Calculated properties

Task: estimate the RPBE-D3//r2SCAN+rVV10 result for ClF3 on the bare In0.5Ga0.5As(110) surface (coverage 0.69 per nm², reacted: split into Cl (on As and In), F (on Ga), F (on In) and F (on Ga and In), 3 Cl-F bonds opened) (remark: the same calculation in r2SCAN+rVV10 missed its lab check; the alloy is an ordered stand-in; other products may be lower).
Answer: reactive adsorption energy from the gas (negative if exothermic) -7.94 eV

Q: What does hybrid DFT (HSE06) give for the (F_O–Va_O) defect complex in alpha-quartz germanium dioxide (space group P3_121) (minimum-energy configuration at every charge state) (remark: not checked against measurements)?
A: The lowest principal value of the elastic dipole (positive if it expands the crystal) (charge -1, Fermi level at the valence band top) is -10.2 eV, the middle principal value of the elastic dipole (positive if it expands the crystal) (charge -1, Fermi level at the valence band top) is -2.0 eV and the highest principal value of the elastic dipole (positive if it expands the crystal) (charge -1, Fermi level at the valence band top) is -0.8 eV.

Q: What does DFT-PBEsol give for Ir_Ge in diamond-cubic germanium (space group Fd-3m) (q = -1) (remark: rough, as its electronic state depends on the k-points; the host's gap nearly or wholly closes in this functional; the force constants are rough; sensitive to a small gap between the defect's levels)?
A: The stretching force constant between Ir and Ge (the 4 nearest Ge) is 11.2 eV/Å².

Q: What does harmonic transition-state theory on rev-vdW-DF2 give for the reaction CH3NH* → CH3N* + H* on Al-terminated Ni2Al3(10-11) (remark: this method missed its lab check on barriers)?
A: The log10 of the forward rate constant in s⁻¹ (200 °C) is -0.4, the log10 of the forward rate constant in s⁻¹ (300 °C) is 2.1, the log10 of the forward rate constant in s⁻¹ (400 °C) is 3.8 and the log10 of the backward rate constant in s⁻¹ (300 °C, per site at unit coverages) is 0.2.

Q: What does hybrid DFT (HSE06) give for Ca_Al in ordered Ga0.875Al0.125As (space group F-43m) (alloy with an ordered atomic arrangement)?
A: The distance from the Ca atom to its nearest neighbour, As (charge 0) is 2.72 Å, the displacement of the Ca atom from the lattice site (charge 0) is 0.53 Å, the distance from the Ca atom to its nearest neighbour, As (charge -1) is 2.71 Å and the displacement of the Ca atom from the lattice site (charge -1) is 0.09 Å.

Q: What does DFT (r2SCAN) give for an additional O atom in a-Ni50Ta50 (multi-cell average, minimum-energy site) (remark: a most stable site has a host atom moved to another place, and a lower one may have been missed; a learned potential made the glass)?
A: The distance from O to the nearest host atom is 2.08 Å and the coordination number of O is 5.

Task: estimate the DFT-PBEsol result for the (331) surface of Ni (nickel) (space group Fm-3m) (vicinal to (111), no surface reconstruction) (remark: not checked against measurements).
Answer: work function 4.77 eV
Experimentally, Ni (Fm-3m) has a work function of 5 eV (approximate, surface before oxidation).

Q: What does optB88-vdW//rev-vdW-DF2 give for the reaction Al(C2H5)(Cp)* → Al(C2H5)* + (Cp)* on Al/Ru-terminated RuAl(110) (remark: this method puts whole depositions too far uphill; an adsorbate's ring lies on the surface, and has nearly left its metal)?
A: The reaction energy (each species adsorbed separately) is -0.28 eV.

Task: estimate the r2SCAN+rVV10 result for the etch reaction MnCl2(s) + CH3CN(g) → MnCl2(CH3CN)(g) of MnCl2(s) (space group R-3m).
Answer: overall reaction energy per atom removed 1.40 eV

Q: What does DFT (r2SCAN) give for an O atom (bonded to 1 In, 1 Ga and 1 Zn; 2.83 Å from the defect) at an O vacancy with one H 2.3 Å away (charge -1; as H on metal; the missing O was bonded to 3 In and 1 Ga; the metals nearest to the vacant site are In at 1.9 Å, In at 1.9 Å, Ga at 2.1 Å, In at 2.6 Å and Ga at 3.6 Å) in amorphous-phase InGaZnO4 (remark: such values missed their lab check; a learned potential made the glass; it may ionize in a larger cell; metals trap two of the electrons, and in HSE06 such forms are almost never as stable as charge +1; the sign means little, as η is near 1)?
A: The quadrupole coupling C_Q of ¹⁷O is -5.60 MHz and the field-gradient asymmetry η is 0.98.

Q: What does hybrid DFT (HSE06) give for cation–anion codoped Pca2₁ ZrO2 (Al on 6.25% of cation sites, Cl on 3.12% of anion sites) (zero external stress, one Zr30Al2O62Cl2 SQS supercell, one domain, index 1 for the long axis and 3 for the polar axis, pointing along P relative to fluorite) (remark: not checked against measurements)?
A: The piezoelectric constant d33,f of a clamped film (along c) is -5.22 pm/V.

Q: What does r2SCAN+rVV10 give for the band of the antisymmetric C-H stretch of CH3 bonded to C (12 modes per cell) at the reacting site after the step Si-H* + Hf(NEt2)4 → Si-Hf(NEt2)3* + HNEt2 on Si(100)-(2×1), with one H on each dimer atom (1.2 nm² cell) (remark: the product may have lower forms)?
A: The mean length of the stretching bonds is 1.093 Å and the Cartesian force constant between the bond's two atoms (along the bond) is 29.8 eV/Å².

Q: What does ωB97M-V/C-PCM//B3LYP-D4 with no outer waters and a literature proton hydration energy give for the aqueous equilibrium [TiO(H2PO4)2(H2O)3] ⇌ [Ti(H2PO4)2(OH)3(H2O)]⁻ + H⁺ (ligand, in any protonation state: phosphate) (remark: the same calculation in ωB97M-V/SMD missed its lab check)?
A: The pKa at 25 °C is -2.4.

Q: What does DFT (r2SCAN) give for the (Al_Mg–B_Mg) defect complex in MgO (magnesium oxide) (space group Fm-3m) (charge +2, Cs symmetry, local vibrational mode: the 2nd highest of 4) (remark: its lab check passed, but had no case like this)?
A: The harmonic wavenumber is 1152 cm-1, the harmonic wavenumber (78-site cell, one k-point) is 1146 cm-1, the harmonic wavenumber (¹⁰B in place of ¹¹B at the defect's B) is 1193 cm-1 and the harmonic wavenumber (¹⁸O in place of ¹⁶O at an O 1.41 Å from the defect's B) is 1143 cm-1.

Task: estimate the HSE06 on r2SCAN geometries result for an O atom (bonded to 1 Ga and 3 Zn; 2.76 Å from the defect) at interstitial H (charge -1; as a hydroxyl; nearest metals Zn at 2.3 Å, Zn at 2.3 Å, Ga at 2.4 Å, Zn at 2.4 Å and Zn at 2.6 Å) in amorphous GaZnO_x (Ga/Zn = 1/5) (remark: such values missed their lab check; a learned potential made the glass; it may ionize in a larger cell; metals trap two of the electrons, and in HSE06 such forms are almost never as stable as charge +1).
Answer: quadrupole coupling C_Q of ¹⁷O -2.27 MHz

Task: estimate the r2SCAN+rVV10 result for the reaction NH3(g) + CH3* → NH2* + CH4(g) (exchange with a surface group; the molecule's H atom bonds to the surface group's C atom, and the rest of the molecule stays on the surface) at a surface In atom next to N on otherwise uncovered (10-10) surface of GaN (H adsorbed on a neighbouring N atom, 1.32 nm² slab cell).
Answer: H-C distance at the transition state (a bond that the reaction forms) 1.27 Å, N-H distance at the transition state (a bond that the reaction breaks) 1.57 Å, In-C distance at the transition state (a bond that the reaction breaks) 2.39 Å and lower bound on the transition state's imaginary frequency 845 cm-1

Task: estimate the DFT (r2SCAN) result for an O atom (bonded to 1 In, 1 Ga and 1 Zn at 1.82 to 2.12 Å) in amorphous indium gallium zinc oxide with an atomic ratio of In:Ga:Zn = 1:1:2 (pristine, quenched model 7) (remark: such values missed their lab check; a learned potential made the glass).
Answer: quadrupole coupling C_Q of ¹⁷O 5.38 MHz and field-gradient asymmetry η 0.40

Task: estimate the PBEsol on HSE06 geometries result for Ga on Si's site next to S on O's site in alpha-quartz SiO2 (space group P3221) (charge +2, spin 1/2, about C1 symmetry, nucleus: O with 2 Si at 1.59 to 1.63 Å, 3.85 Å from the atom with the most spin).
Answer: isotropic ¹⁷O hyperfine coupling a -3.96 MHz, axial ¹⁷O hyperfine coupling b (A∥ = a + 2b) -0.94 MHz, quadrupole coupling eQVzz/h of ¹⁷O -5.41 MHz and net spin on the atom (in its Voronoi cell) 0.005 electrons

Q: What does r2SCAN+rVV10//rev-vdW-DF2 give for the reaction Ru(Me-amd)2(CO)2* → Ru(Me-amd)2(CO)* + CO* on Ru(10-15) precovered with 1.8 Me-amd per nm² (1.69 nm² cell, Me-amd: N,N'-dimethylacetamidinate) (remark: the same calculation in rev-vdW-DF2 missed its lab check on clean surfaces' barriers)?
A: The activation barrier from the adsorbed reactant is 0.60 eV.

Task: estimate the transition-state theory with Eckart tunneling on ωB97M-V//ωB97X-D3(BJ) result for the metathesis reaction RuF5 + GeH4 → RuHF4 + GeH3F in the gas phase (remark: not checked against measurements; overstated, as the saddle lies below the reactants).
Answer: log10 of the rate constant in cm³ molecule⁻¹ s⁻¹ (100 °C, high-pressure limit) -9.5, log10 of the rate constant in cm³ molecule⁻¹ s⁻¹ (200 °C, high-pressure limit) -9.6, log10 of the rate constant in cm³ molecule⁻¹ s⁻¹ (300 °C, high-pressure limit) -9.7 and log10 of the rate constant in cm³ molecule⁻¹ s⁻¹ (400 °C, high-pressure limit) -10.0

Task: estimate the TASK result for near-interfacial V_O in model 2 of an amorphous SiO2/InGaZnO4 bilayer, both layers amorphous (within non-crystalline InGaZnO4, 0.5 Å from interface no. 1) (remark: one site in one model; the glass itself may hold the carrier; includes a wider rearrangement of the stack; the same calculation in HSE06 missed its lab check).
Answer: transition level above valence band of amorphous InGaZnO4 (0/-2) 2.38 eV

Q: What does DFT (r2SCAN) give for missing O atom with N added, near the boundary of amorphous La2O3 on amorphous SiO2 (within non-crystalline La2O3, 1.8 Å from interface no. 1) (remark: one site in one model; a metastable level in HSE06; the passivant doesn't stay bonded at the defect; includes a wider rearrangement of the stack; an unsure charge correction; its depth differs with its charge; the same calculation in HSE06 missed its lab check)?
A: The transition level above valence band of amorphous La2O3 (+4/+3) is 1.65 eV.

Task: estimate the ωB97M-V/SMD//B3LYP-D4 result for Ti–O bond cleavage in the titanium silicate cluster model Ti(OSiH3)2(OH)–OSiH3 by HF with H3O⁺ in aqueous solution (explicit solvation by 3 extra waters, 1 molar etchant in preassociated form, bond from metal to entering group formed first) (remark: this method missed its lab check; the change with temperature is unreliable; the metal has fewer neighbors than in many solids, so may react far more easily than its film; the metal may hold too few waters; ωB97M-V's barriers on metals are below measured ones; forms with a further bridge, which can be much lower, were left out).
Answer: Gibbs energy barrier at 80 °C (largest rise from the reactants or any minimum reached first) 38.0 kJ/mol and log10 of the Eyring rate per bond in s⁻¹ (80 °C, 1 mol/L of preassociated etchant) 7.2

Task: estimate the HSE06 on r2SCAN+rVV10 geometries result for non-polar orthorhombic (Pbcn) HfO2 with C on 3.12% of the anion sites and compensating vacancies on 3.12% of the O sites (Hf32C2O60 supercell, zero stress) (remark: not checked against measurements).
Answer: calculated band gap (counting any defect levels) 3.61 eV